DFT results

Compound	Symmetry	System	Functional	Result
Mn<sub>2</sub>PbAl	P4/mmm, No. 123	-	HLE17	average DOS within approximately ±0.2 eV of the Fermi level 0.800 states/eV per atom; average electron speed at the Fermi level 3.644 10⁵ m/s; degree of spin polarisation around E<sub>F</sub> -55.59 %
Sn<sub>3</sub>Si<sub>2</sub>C<sub>3</sub>	Fmm2, No. 42	-	DFT (LDA)	average DOS within approximately ±0.2 eV of the Fermi level 0.513 states/eV per atom
ZrNbSi	P-62m, No. 189	-	DFT-r2SCAN	average DOS within approximately ±0.2 eV of the Fermi level 0.950 states/eV per atom
LiOsI6	R-3m	at 1 GPa	MGGAC	average DOS within approximately ±0.2 eV of the Fermi level 0.468 states/eV per atom; degree of spin polarisation around E<sub>F</sub> -87.34 %; max. atomic spin moment m<sub>s</sub> 1.828 μB